Ni3Sn2Bi2 in Cm, 9 GPa by DFT (PBEsol) -> distance from bismuth to the furthest atom in its first coordination sphere 2.733 Å, volumetric strain -7.145 %